Q: What does r²SCAN give for Bi at the Σ7 (321)[-111] symmetric tilt grain boundary in fcc Au (substituting for Au 2.6 Å from the boundary plane, one solute atom per 0.95 nm²) (remark: this method missed its lab check)?
A: The segregation energy from substitutional solution in bulk gold (negative when the solute is bound) is -0.29 eV.